Simulation summary

| compound | space group | case | method | calculated band gap [eV] |
|---|---|---|---|---|
| W2Mo2SSe7 | Pm | +1.5% biaxial strain in the (001) plane | r²SCAN+rVV10 | 0.9 |
| NbBiSr₄O₈ | C2/m, No. 12 | - | DFT-PBEsol | 0.4 |